At the PET-OMAD-S (machine-learned potential) level, TlCu3S2 in P-3m1 shows a formation energy of -0.2 eV/atom. In experiments on TlCu3S2 (C2/m), the formation enthalpy is -159.2 kJ/mol (298 K, EMF).

At the optB88-vdW level, LaYAuGe in Amm2 (remark: doubtful: it includes the strain energy of another functional's geometry) shows a formation energy of -0.9 eV/atom.

According to DFT-LDA, HfSnGe2O8 in Cmmm has a formation energy of -2.4 eV/atom.

At the DFT (r2SCAN) level, Cd6STe5 in C222 shows a formation energy of -0.6 eV/atom.

According to hybrid DFT (HSE06), InGa2AlP3Sb in Cm has a formation energy of -0.4 eV/atom.

According to DFT (PBEsol), CaSrNF in R3m has a formation energy of -1.9 eV/atom.

According to DFT (r2SCAN), CaMn2As2 in P2_1/m (remark: doubtful) has a formation energy of -0.7 eV/atom.

According to MS2, Li2MgGeS2Se2 in C2 (remark: doubtful: it includes the strain energy of another functional's geometry) has a formation energy of -1.1 eV/atom.

At the r2SCAN+rVV10 level, ReFeB2 in Amm2 shows a formation energy of -0.2 eV/atom.

According to r2SCAN+SOC, Ca2PdZn3 in R-3m has a formation energy of -0.4 eV/atom.

At the HSE06+D3(BJ) level, HfZrTiTeS5 in P1 shows a formation energy of -1.6 eV/atom.

According to r2SCAN+D3(BJ), Hf2TiSe4Te2 in C2/m has a formation energy of -1.3 eV/atom.